an Al vacancy near the interface of pseudomorphic Al0.5Ga0.5N on GaN(0001), 1.6 Å into the Al0.5Ga0.5N from interface 1, the Ga face, (0001), of GaN against Al0.5Ga0.5N, at a site bonded to 4 N by HSE06 hybrid DFT (remark: one site in one model; a metastable level; the defect moves or rebonds away from this site; this method missed its lab check) -> defect transition level (+3/+2) above E_V of GaN 1.03 eV, thermodynamic transition level (+3/+2), energy below the conduction band edge of GaN 2.19 eV, defect transition level (+3/+2) above E_V of Al0.5Ga0.5N 1.35 eV, thermodynamic transition level (+3/+2), energy below the conduction band edge of Al0.5Ga0.5N 2.80 eV
a 3-atom Ag cluster on α-cristobalite SiO2(101) with 2.4 OSiMe3 and 2.4 OH per nm², lowest flat-lying form by r²SCAN+rVV10 (remark: may include a change of the surface itself; an atom lies within the surface; the flat form isn't level) -> minimum Ag-Ag interatomic distance in the cluster 2.56 Å, shortest bond length to surface H 2.16 Å, cluster charge by Bader (QTAIM) partitioning 0.09 e, m_s of the cluster (Hirshfeld, net) 0.7 μ_B, cluster/support interaction energy with the isolated cluster kept at its adsorbed geometry (positive for attraction) 1.25 eV